Simulation summary

PbGe (R-3m)
functional: LDA
DOS within ~0.2 eV of E_F: 0.466 states/eV per atom

CuRh2O4 (Fd-3m)
functional: PBE
remark: doubtful
DOS within ~0.4 eV of E_F: 0.659 states/eV per atom
spin polarization around the Fermi energy: -19.44 %

PdNi3Sn4 (Pm), +1% biaxial strain in the (100) plane
functional: LDA
atomic volume: 17 Å³ per atom

ZrTaW2Si8 (C222), -3% uniaxial strain along [100]
functional: r2SCAN
remark: doubtful: it includes the strain energy of another functional's geometry
strain energy: 13.13 meV atom⁻¹

ReSnS3Se (P3m1)
functional: PBE+D3(BJ)
formation energy: -0.2 eV atom⁻¹

Pb3Na (Pm-3m)
functional: MACE-MPA-0 (machine-learned potential)
Hill-averaged shear modulus G_H: 12.13 GPa
modulus of elasticity (Hill average): 32.46 GPa
C11: 46.22 GPa
C12: 27.04 GPa
C44: 14.19 GPa
Poisson's ratio ν_H in the Hill approximation: 0.338

TiPdSi2 (Pmn2_1)
functional: MACE-MPA-0 (machine-learned potential)
Hill-averaged shear modulus G_H: 42.88 GPa
modulus of elasticity (Hill average): 114.8 GPa
Poisson's ratio ν_H in the Hill approximation: 0.338
aggregate compressional wave velocity V_P: 5.563 km/s
v_t (polycrystal): 2.751 km/s
Debye temperature Θ_D from the average sound velocity: 369.4 K

YScN2 (P4/mmm)
functional: LDA
calculated density: 5.351 g/cm^3
mean nearest-neighbour (NN) spacing: 2.320 Å
lattice parameter along the a axis: 3.290 Å
lattice parameter c: 4.640 Å
⟨d_NN⟩ (Y site, 6-fold coordination): 2.324 Å